DFT results

| Compound | Symmetry | Case | Theory | Result |
|---|---|---|---|---|
| orthorhombic HgCd2F6 | #71 | +1% biaxial strain parallel to (100) | LDA | distance from Cd to its farthest first-shell neighbor 2.322 Å; relative change in the (100) interplanar spacing -1.259 % |
| Zn3CdSn2O8 | Pm | -2.4% uniaxial strain along [001] | PBEsol | distance from Cd to its farthest first-shell neighbor 2.298 Å; average Poisson strain 0.614 % |
| orthorhombic HgCdPBr | #25 | 2 GPa | PBEsol | distance from Cd to its farthest first-shell neighbor 2.746 Å; volumetric strain -4.947 % |
| monoclinic CdZn3Mg2O6 | #8 | under uniaxial strain of +3% in the [010] direction | PBEsol | distance from Cd to its farthest first-shell neighbor 2.182 Å; average Poisson strain -1.139 % |
| monoclinic Cd6S3Se2Te | #8 | under uniaxial strain of -0.5% in the [100] direction | LDA | distance from Cd to its farthest first-shell neighbor 2.750 Å; average Poisson strain 0.187 % |
| monoclinic CdPTe3 | #12 | under uniaxial strain of -2.25% in the [100] direction | PBE+D3(BJ) | distance from Cd to its farthest first-shell neighbor 3.004 Å |
| monoclinic Cd2Pb3Se5 | #12 | +1% biaxial strain parallel to (001) | r2SCAN | distance from Cd to its farthest first-shell neighbor 3.068 Å; relative change in the (001) interplanar spacing -0.707 % |
| monoclinic Cd4SSeTe2 | #6 | 1.5 GPa | PBE | distance from Cd to its farthest first-shell neighbor 2.831 Å; volumetric strain -3.340 % |
| monoclinic HfCdSi2O7 | #5 | -2.4% biaxial strain parallel to (100) | PBEsol | distance from Cd to its farthest first-shell neighbor 2.250 Å; relative change in the (100) interplanar spacing 2.385 % |
| monoclinic W2ZnCdO8 | #3 | +0.8% biaxial strain parallel to (100) | PBEsol | distance from Cd to its farthest first-shell neighbor 2.338 Å; relative change in the (100) interplanar spacing -0.817 % |
| monoclinic Zn3Hg2CdO6 | #8 | +3% biaxial strain parallel to (100) | PBEsol | distance from Cd to its farthest first-shell neighbor 2.216 Å; relative change in the (100) interplanar spacing -3.330 % |
| monoclinic Cd5S3Se2 | #8 | +1.5% biaxial strain parallel to (001) | PBE | distance from Cd to its farthest first-shell neighbor 2.695 Å; relative change in the (001) interplanar spacing -1.822 % |
| monoclinic ZnCd3Te4 | #8 | +3% biaxial strain parallel to (001) | r2SCAN | distance from Cd to its farthest first-shell neighbor 2.883 Å; relative change in the (001) interplanar spacing -3.259 % |
| Ag2Cd | Immm | +1.2% biaxial strain in the (001) plane | PBE | distance from Cd to its farthest first-shell neighbor 3.084 Å; relative change in the (001) interplanar spacing -1.155 % |
| orthorhombic TiCdH3F3 | #47 | under uniaxial strain of -1.2% in the [010] direction | PBEsol | distance from Cd to its farthest first-shell neighbor 1.887 Å; average Poisson strain 0.064 % |
| monoclinic ZnCd3S4 | #6 | -1% biaxial strain parallel to (001) | PBEsol | distance from Cd to its farthest first-shell neighbor 2.531 Å; relative change in the (001) interplanar spacing 0.849 % |